Within HISS, tetragonal Ta2WZr [P4/mmm] is found to have a calculated E_g of 0.0 eV.
trigonal CsI3Na2 [P-3m1] was studied in DFT (r2SCAN), where its reciprocal of the direction-averaged inverse hole effective mass equals 1.092 mₑ.
Within PET-OMAD-S (machine-learned potential), 2H-CSi [P63mc] (under +1.5% shear between [1-100] and [0001]) is found to have an average κ_L at 300 K of 479.2 W m⁻¹ K⁻¹, a κ_lat ⊥ c at 300 K of 509.7 W m⁻¹ K⁻¹, a lattice thermal conductivity parallel to c (300 K) of 418.2 W m⁻¹ K⁻¹ and an average lattice thermal conductivity of the isotopically pure crystal at 300 K of 539.7 W m⁻¹ K⁻¹. Experimentally, unstrained CSi (6H, P63mc) has a thermal conductivity of 273 W/(m K) (single crystal, along c, 300 K, semi-insulating). Experimentally, unstrained CSi (hexagonal α, P63mc) has a thermal conductivity of 490 W/(m K) (single crystal, in the basal plane, 298 K). Experimentally, unstrained CSi (phase not stated) has a thermal conductivity of 4.9 W/(cm K), or 490 W/(m K) (300 K).
Within hybrid DFT (HSE06), CdZn4O5 [R3m] (+1% biaxial strain in the (0001) plane) (remark: without LO-TO splitting) is found to have a highest Γ-point phonon frequency of 584 1/cm.
tetragonal CdGeNa2Se4 [I-42m] was studied in DFT (r2SCAN), where its V/N equals 24 Å^3/atom.
Within DFT (r2SCAN), monoclinic Hf2Pt2S2SeTe5 [Cm] (remark: without LO-TO splitting) is found to have a highest Γ-point phonon frequency of 373 1/cm.
trigonal Al4As3Sb [P3m1] (same cell size and shape as Ga4As3Sb) was studied in GFN1-xTB (tight binding) (remark: without LO-TO splitting), where its highest Γ-point phonon frequency equals 331 1/cm.
Within hybrid DFT (HSE06), tetragonal AgInZnZr [P4mm] (remark: without LO-TO splitting) is found to have a highest Γ-point phonon frequency of 183 1/cm.